{"compound": "TlEuPS4", "space_group": "Pnma", "method": "r2SCAN+rVV10", "Vzz(Tl) [×10²¹ V/m²]": 4.53, "thallium electric field gradient (EFG) asymmetry parameter": 0.68, "Vzz(Eu) [×10²¹ V/m²]": -8.01, "europium electric field gradient (EFG) asymmetry parameter": 0.46, "unsigned quadrupole coupling constant (QCC) of Eu [MHz]": 175, "highest nuclear quadrupole resonance frequency of europium [MHz]": 50.5}
{"compound": "CrOSe", "space_group": "C2/m, No. 12", "method": "r2SCAN", "Vzz(Cr) [×10²¹ V/m²]": 1.70, "chromium electric field gradient (EFG) asymmetry parameter": 0.77, "unsigned quadrupole coupling constant (QCC) of Cr [MHz]": 6.16, "highest nuclear quadrupole resonance frequency of chromium [MHz]": 3.37, "Vzz(O) [×10²¹ V/m²]": 1.82, "oxygen electric field gradient (EFG) asymmetry parameter": 0.99}
{"compound": "EuCrPoO6", "space_group": "P-31c, No. 163", "method": "r2SCAN", "Vzz(Cr) [×10²¹ V/m²]": 0.79, "chromium electric field gradient (EFG) asymmetry parameter": 0.19, "unsigned quadrupole coupling constant (QCC) of Cr [MHz]": 2.86, "highest nuclear quadrupole resonance frequency of chromium [MHz]": 1.44, "Vzz(Po) [×10²¹ V/m²]": 11.2, "polonium electric field gradient (EFG) asymmetry parameter": 0.67}
{"compound": "La2CuSn2", "space_group": "C2/m", "method": "r2SCAN", "Vzz(Cu) [×10²¹ V/m²]": 1.00, "copper electric field gradient (EFG) asymmetry parameter": 0.36, "unsigned quadrupole coupling constant (QCC) of Cu [MHz]": 5.33, "highest nuclear quadrupole resonance frequency of copper [MHz]": 2.72}
{"compound": "La4Ag5Sb7", "space_group": "I-42m, No. 121", "method": "r2SCAN+rVV10", "Vzz(La) [×10²¹ V/m²]": 4.60, "lanthanum electric field gradient (EFG) asymmetry parameter": 0.45, "unsigned quadrupole coupling constant (QCC) of La [MHz]": 22.9, "highest nuclear quadrupole resonance frequency of lanthanum [MHz]": 4.81}
{"compound": "SrMnPF", "space_group": "P4/nmm, No. 129", "method": "r2SCAN", "Vzz(Sr) [×10²¹ V/m²]": 0.29, "strontium electric field gradient (EFG) asymmetry parameter": 0.00, "unsigned quadrupole coupling constant (QCC) of Sr [MHz]": 2.14, "highest nuclear quadrupole resonance frequency of strontium [MHz]": 0.357, "Vzz(Mn) [×10²¹ V/m²]": 2.73, "manganese electric field gradient (EFG) asymmetry parameter": 0.00}
{"compound": "RbTl2Ni2F7", "space_group": "I4/mmm, No. 139", "method": "r2SCAN+U", "Vzz(Ni) [×10²¹ V/m²]": -1.85, "nickel electric field gradient (EFG) asymmetry parameter": 0.00, "unsigned quadrupole coupling constant (QCC) of Ni [MHz]": 7.25, "highest nuclear quadrupole resonance frequency of nickel [MHz]": 3.62}
{"compound": "V5RuGa2", "space_group": "P-4m2", "method": "r2SCAN", "Vzz(Ru) [×10²¹ V/m²]": 10.3, "ruthenium electric field gradient (EFG) asymmetry parameter": 0.00, "unsigned quadrupole coupling constant (QCC) of Ru [MHz]": 114, "highest nuclear quadrupole resonance frequency of ruthenium [MHz]": 34.2, "Vzz(Ga) [×10²¹ V/m²]": -1.58, "gallium electric field gradient (EFG) asymmetry parameter": 0.17}
{"compound": "Tl3Br5Cl", "space_group": "C2/m, No. 12", "method": "r2SCAN+rVV10", "Vzz(Cl) [×10²¹ V/m²]": -12.9, "chlorine electric field gradient (EFG) asymmetry parameter": 0.22, "unsigned quadrupole coupling constant (QCC) of Cl [MHz]": 25.5, "highest nuclear quadrupole resonance frequency of chlorine [MHz]": 12.9}
{"compound": "La3Ni6Zn2", "space_group": "Im-3m, No. 229", "method": "r2SCAN", "Vzz(La) [×10²¹ V/m²]": 14.2, "lanthanum electric field gradient (EFG) asymmetry parameter": 0.00, "unsigned quadrupole coupling constant (QCC) of La [MHz]": 70.6, "highest nuclear quadrupole resonance frequency of lanthanum [MHz]": 15.1, "Vzz(Ni) [×10²¹ V/m²]": 4.44, "nickel electric field gradient (EFG) asymmetry parameter": 0.77}
{"compound": "ThCu4Si3", "space_group": "P4/mmm, No. 123", "method": "r2SCAN", "Vzz(Th) [×10²¹ V/m²]": 6.96, "thorium electric field gradient (EFG) asymmetry parameter": 0.00, "unsigned quadrupole coupling constant (QCC) of Th [MHz]": 523, "highest nuclear quadrupole resonance frequency of thorium [MHz]": 157, "Vzz(Cu) [×10²¹ V/m²]": -1.79, "copper electric field gradient (EFG) asymmetry parameter": 0.40}
{"compound": "SrZnAl", "space_group": "P-6m2", "method": "r2SCAN", "Vzz(Sr) [×10²¹ V/m²]": -0.50, "strontium electric field gradient (EFG) asymmetry parameter": 0.00, "unsigned quadrupole coupling constant (QCC) of Sr [MHz]": 3.69, "highest nuclear quadrupole resonance frequency of strontium [MHz]": 0.616, "Vzz(Zn) [×10²¹ V/m²]": 10.4, "zinc electric field gradient (EFG) asymmetry parameter": 0.00}
{"compound": "Li2PaI6", "space_group": "P-31c, No. 163", "method": "r2SCAN+rVV10", "Vzz(I) [×10²¹ V/m²]": 6.55, "iodine electric field gradient (EFG) asymmetry parameter": 0.19, "unsigned quadrupole coupling constant (QCC) of I [MHz]": 109, "highest nuclear quadrupole resonance frequency of iodine [MHz]": 32.5}
{"compound": "HfZn8", "space_group": "I4/mmm", "method": "r2SCAN", "Vzz(Hf) [×10²¹ V/m²]": -0.97, "hafnium electric field gradient (EFG) asymmetry parameter": 0.00, "unsigned quadrupole coupling constant (QCC) of Hf [MHz]": 79.0, "highest nuclear quadrupole resonance frequency of hafnium [MHz]": 16.9}
{"compound": "NbPd14Sb", "space_group": "P4/mmm, No. 123", "method": "r2SCAN", "Vzz(Nb) [×10²¹ V/m²]": -3.55, "niobium electric field gradient (EFG) asymmetry parameter": 0.00, "unsigned quadrupole coupling constant (QCC) of Nb [MHz]": 27.5, "highest nuclear quadrupole resonance frequency of niobium [MHz]": 4.58, "Vzz(Sb) [×10²¹ V/m²]": -4.79, "antimony electric field gradient (EFG) asymmetry parameter": 0.00}
{"compound": "Cs3PuSb2Te6", "space_group": "C2/m", "method": "r2SCAN+rVV10", "Vzz(Sb) [×10²¹ V/m²]": -2.01, "antimony electric field gradient (EFG) asymmetry parameter": 0.17, "unsigned quadrupole coupling constant (QCC) of Sb [MHz]": 26.3, "highest nuclear quadrupole resonance frequency of antimony [MHz]": 7.85}